We ran DD-RSH-CAM on Ca2HfPbO6 (P21/c) and found that its computed largest E<sub>g</sub> near the Fermi energy is 5.129 eV and its computed HOMO-LUMO gap is 5.129 eV.

We ran rVV10 on Te substituting for Se (site 1 of 4) in TiZr2TaSe8 (C2/m) (1 in 16) and found that its density of states within about 0.4 eV of the Fermi energy is 0.408 states/eV per atom.

We ran r2SCAN+rVV10 on HfZrTiN<sub>2</sub> (Cm) and found that its density of states within about 0.4 eV of the Fermi energy is 0.410 states/eV per atom.

We ran r2SCAN+SOC on a neutral Zr vacancy (site 3 of 3) in Zr2S3 (P-31c) (40-atom cell) and found that its density of states within about 0.4 eV of the Fermi energy is 0.384 states/eV per atom.

We ran r2SCAN+rVV10 on Ag2Cu3F8 (C2/m) and found that its highest spin magnetic moment among all atomic sites is 0.780 μB.

We ran HISS on a TaAu<sub>5</sub>(1 0 0) slab (C2/m) (thickness t = 17.9 Å) (remark: doubtful: it includes the strain energy of another functional's geometry) and found that its surface energy is 0.99 J/m2.

When Si-site Al (Al<sub>Si</sub>) in V<sub>3</sub>C<sub>2</sub>Si (P6<sub>3</sub>/mmc) (1 in every 8 substituted) is calculated with PBEsol, the density of states within about 0.4 eV of the Fermi energy is 0.647 states/eV per atom.

When a neutral Sb vacancy in In2BiSbTe4 (P2/m) (32-atom cell, from the pure elements) is calculated with PET-OMat-S (machine-learned potential), the formation enthalpy is 0.24 eV.

When an isolated sheet of In<sub>2</sub>Ga<sub>2</sub>S<sub>3</sub>Se is calculated with PBEsol, the hole effective mass (harmonic mean over directions) is 3.481 m_e.

When GaInSbAs (P1) is calculated with PBEsol, the V/N is 28.4 Å³ per atom.

When a GdAlO<sub>3</sub> perovskite(1 0 0) slab (Pnma) (thickness t = 8.0 Å) is calculated with HSE06, the magnetic moment is 1.40 μ_B/atom.

We ran rVV10 on a neutral Mo monovacancy (V<sub>Mo</sub>) in TiMoS<sub>2</sub>Se<sub>2</sub> (P3m1) (24-atom supercell, elemental reference states) (remark: doubtful: the cell, or its vacuum, may be too small for this result) and found that its formation enthalpy is 4.73 eV.

We ran r2SCAN+D3(BJ) on a Nb<sub>2</sub>Cu<sub>3</sub>Al(10-10) slab (P6<sub>3</sub>/mmc) (thickness t = 4.3 Å) and found that its work function is 3.89 eV.

When the (100) surface of AgAlS2 (Pna21) (9.9 Å film) is calculated with PET-OMat-S (machine-learned potential), the surface energy is 0.41 J/m2.

We ran PBEsol on Nb<sub>5</sub>Ru<sub>6</sub>Pt (Immm) and found that its density of states within about 0.4 eV of the Fermi energy is 0.756 states/eV per atom, its Voigt–Reuss–Hill shear modulus is 84.24 GPa, its Young's modulus E in the Hill approximation is 228.2 GPa, its ν<sub>VRH</sub> is 0.354, its aggregate compressional wave velocity V<sub>P</sub> is 5.710 km/s and its transverse elastic wave velocity in the polycrystal is 2.711 km/s.

We ran r2SCAN on Zn-site Cd (Cd<sub>Zn</sub>) (next to 4 Te) in Zn<sub>3</sub>STe<sub>2</sub> (C222) (1 in every 12 substituted) and found that its length of lattice vector a is 4.225 Å, its cell length b is 7.082 Å, its c lattice constant is 9.427 Å, its average bond length at the dopant site (4 nearest neighbors) is 2.779 Å and its volumetric strain based on volume per atom is 1.830 %.

We ran r2SCAN on VCo2NiSi5 (Imm2) and found that its formation energy per atom is -0.42 eV/atom.

We ran r2SCAN+rVV10 on Zr<sub>2</sub>NiS<sub>4</sub> (Cm) and found that its computed HOMO-LUMO gap is 0.155 eV.

We ran HISS on CdHgZnSe<sub>3</sub> (Cm) and found that its computed band-gap energy is 1.43 eV.

We ran r2SCAN on Cr substituting for Nb (site 1 of 2) in NbRh (Pmma) (1 in 12) and found that its density of states within about 0.4 eV of the Fermi energy is 0.834 states/eV per atom, its near-E<sub>F</sub> spin polarization is -0.92 %, its net spin magnetic moment per cell is 2.704 μB and its highest spin magnetic moment among all atomic sites is 3.120 μB.

We ran PBEsol on a neutral Cd-on-Zn antisite (Cd<sub>Zn</sub>) in MgCdZn<sub>2</sub>O<sub>4</sub> (P-42m) (supercell of 32 atoms) and found that its computed largest E<sub>g</sub> near the Fermi energy is 0.699 eV and its computed HOMO-LUMO gap is 0.699 eV.

We ran rMS-RPBEl on a neutral Zn vacancy (site 2 of 3) in MgZn3S2Te2 (Pm) (32-atom cell, from the pure elements) (remark: doubtful: it includes the strain energy of another functional's geometry) and found that its formation enthalpy is 2.29 eV.

We ran r2SCAN on a B<sub>4</sub>CO<sub>4</sub>(1 1 0) slab (I-4) (thickness t = 12.1 Å) and found that its computed smallest valence-to-conduction band gap at the same k-point is 5.420 eV.

We ran PBEsol on Co-site Ti (Ti<sub>Co</sub>) in cubic Laves phase TaCo<sub>2</sub> (with 25% titanium) and found that its density of states within about 0.4 eV of the Fermi energy is 1.155 states/eV per atom, its net spin magnetic moment per cell is 0.001 μB and its highest spin magnetic moment among all atomic sites is 0.000 μB.